Q: What does HSE06-D3(BJ)//r2SCAN+rVV10 give for the reaction OH* + BuSH → SBu* + H2O (BuSH = butanethiol) on OH/H-terminated Si(100)-(2×1) (one of each per dimer, all OH on the same side of the dimer row) (cell footprint 1.18 nm²) (remark: r2SCAN+rVV10 missed its lab check on barriers)?
A: The reaction barrier from the adsorbed state is 1.04 eV and the apparent activation energy relative to the separated reactants is 0.33 eV.

Q: What does HSE06-D3(BJ)//r2SCAN+rVV10 with a ωB97M-V cluster correction give for the etch step (*O)2SiF2 + HCOOH(g) → (*O)SiF2(OCHO) + *OH (HCOOH breaking the Si-O back bond; once the site has reacted with 1 HF) on amorphous SiO<sub>2</sub> with a surface OH density of 4.1 nm⁻² (at the Si atom initially bonded to two F (1.57, 1.58 Å) and two O (1.60, 1.61 Å), 1.61 Å bond cleaved, 1.45 nm² surface cell) (remark: r2SCAN+rVV10 missed its lab check on barriers; one patch of a glass that a learned potential made; one site of one small amorphous model; the surface is metastable, as it has a lower form)?
A: The activation energy E<sub>a</sub> with respect to the adsorbed reactant state is 0.89 eV, the E<sub>TS</sub> (relative to separated reactants) is 0.23 eV and the back-reaction barrier is 0.10 eV.